rhombohedral Sb2Te3 [R-3m, rhombohedral], isolated sheet, thickness of 2 layers by HSE → electron affinity 4.22 eV